{"compound": "dolomite CaMgC2O6", "system": "at a pressure of 8 GPa", "method": "PBEsol", "change in volume [%]": -7.122}
{"compound": "anti-CdCl2-type Cs2O", "system": "at a pressure of 4.5 GPa", "method": "PBEsol", "change in volume [%]": -20.68}